{"formula": "crystalline silicon (Fd-3m) with 2.3×10²⁰ cm⁻³ of indium impurities occupying 0.463% of the lattice sites", "case": "periodic array of neutral dopants, at the undoped r2SCAN lattice, no spin-orbit coupling", "xc": "LAK on r²SCAN geometries", "remark": "not checked against measurements", "doping shift ΔE_v of the lowest-energy component of the split VB edge [eV]": -0.293, "spectral weight of the lowest sublevel of the split valence band edge [%]": 17, "shift caused by doping in the second lowest of the levels split from the top of the valence band [eV]": 0.099, "spectral weight w of the second-lowest-lying state split from the VB edge [%]": 81}
{"formula": "Si (Fd-3m) substitutionally doped with 1.5×10²¹ cm⁻³ Tl (3.12 at.%)", "case": "without spin-orbit coupling, periodic arrangement of neutral dopant atoms, undoped bulk r2SCAN cell dimensions", "xc": "r2SCAN meta-GGA", "remark": "not checked against measurements", "doping shift ΔE_v of the lowest-energy component of the split VB edge [eV]": -0.800, "spectral weight of the lowest sublevel of the split valence band edge [%]": 18, "shift caused by doping in the second lowest of the levels split from the top of the valence band [eV]": 0.356, "spectral weight w of the second-lowest-lying state split from the VB edge [%]": 77}
{"formula": "InP (space group F-43m) doped with C to 1.2×10²¹ cm⁻³ (6.25% substitution of In)", "case": "periodic array of neutral dopants, at the undoped r2SCAN+rVV10 lattice, site symmetry 3m, no spin-orbit coupling", "xc": "HSE06 on r²SCAN geometries", "remark": "not checked against measurements; another form is close in energy, and other methods may prefer it; the valence band edge is ill-defined", "doping-induced valence-band-edge shift ΔE_v for the lowest split component (minority spin) [eV]": -0.053, "minority-spin spectral weight carried by the lowest level arising from the splitting of the valence band maximum (VBM) [%]": 55, "shift of the second-lowest minority-spin VBM-derived level upon doping [eV]": 0.188, "2nd-lowest E_v sublevel spectral weight (minority spin) [%]": 18, "shift on doping of the third-lowest level into which the valence band edge splits (minority spin) [eV]": 1.515, "spectral weight of the third-lowest level into which the valence band edge splits (minority spin) [%]": 8}
{"formula": "Ta-doped In2O3 (Ia-3, 6.25% of In sites substituted, 1.9×10²¹ cm⁻³)", "case": "periodic array of neutral dopants, site beside 6 O, at the undoped r2SCAN lattice, site symmetry 2, no spin-orbit coupling", "xc": "LAK on r²SCAN geometries", "remark": "not checked against measurements; another form is close in energy, and other methods may prefer it; its carriers just fill a band of the ordered array, and might be free in a random alloy", "doping shift ΔE_v of the lowest-energy component of the split VB edge [eV]": -0.217, "spectral weight of the lowest sublevel of the split valence band edge [%]": 51, "shift caused by doping in the second lowest of the levels split from the top of the valence band [eV]": -0.096, "spectral weight w of the second-lowest-lying state split from the VB edge [%]": 27}
{"formula": "ZnO (space group P63mc) doped with 2.6×10²¹ cm⁻³ Sn (6.25% of the Zn sublattice)", "case": "periodic array of neutral dopants, at the undoped r2SCAN lattice, no spin-orbit coupling", "xc": "LAK on r²SCAN geometries", "remark": "not checked against measurements", "doping shift ΔE_v of the lowest-energy component of the split VB edge [eV]": -0.504, "spectral weight of the lowest sublevel of the split valence band edge [%]": 8, "shift caused by doping in the second lowest of the levels split from the top of the valence band [eV]": 0.073, "spectral weight w of the second-lowest-lying state split from the VB edge [%]": 74}
{"formula": "ZnO (space group P63mc) doped with 1.2×10²¹ cm⁻³ Sb (2.78% of the Zn sublattice)", "case": "periodic array of neutral dopants, at the undoped r2SCAN lattice, site symmetry 3m, no spin-orbit coupling", "xc": "LAK on r²SCAN geometries", "remark": "not checked against measurements; another form is close in energy, and other methods may prefer it", "doping shift ΔE_v of the lowest-energy component of the split VB edge [eV]": -0.466, "spectral weight of the lowest sublevel of the split valence band edge [%]": 8, "shift caused by doping in the second lowest of the levels split from the top of the valence band [eV]": 0.045, "spectral weight w of the second-lowest-lying state split from the VB edge [%]": 79}
{"formula": "4H-SiC (space group P6₃mc) in which N replaces 2.78% of the Si atoms (1.3×10²¹ cm⁻³)", "case": "periodic array of neutral dopants, site beside 4 C (quasi-cubic), at the undoped r2SCAN lattice, site symmetry m, no spin-orbit coupling", "xc": "TASK on r²SCAN geometries", "remark": "not checked against measurements; another form is close in energy, and other methods may prefer it; the valence band edge is ill-defined", "doping-induced valence-band-edge shift ΔE_v for the lowest split component (minority spin) [eV]": -0.342, "minority-spin spectral weight carried by the lowest level arising from the splitting of the valence band maximum (VBM) [%]": 17, "shift of the second-lowest minority-spin VBM-derived level upon doping [eV]": 0.020, "2nd-lowest E_v sublevel spectral weight (minority spin) [%]": 48, "shift on doping of the third-lowest level into which the valence band edge splits (minority spin) [eV]": 0.653, "spectral weight of the third-lowest level into which the valence band edge splits (minority spin) [%]": 24}
{"formula": "GaN:Zn (P6_3mc, N_Zn = 6.1×10²⁰ cm⁻³, substitutional on 1.39% of the Ga sublattice)", "case": "periodic array of neutral dopants, at the undoped r2SCAN lattice, no spin-orbit coupling", "xc": "TASK on r²SCAN geometries", "remark": "not checked against measurements", "doping shift ΔE_v of the lowest-energy component of the split VB edge [eV]": -0.178, "spectral weight of the lowest sublevel of the split valence band edge [%]": 18, "shift caused by doping in the second lowest of the levels split from the top of the valence band [eV]": 0.105, "spectral weight w of the second-lowest-lying state split from the VB edge [%]": 79}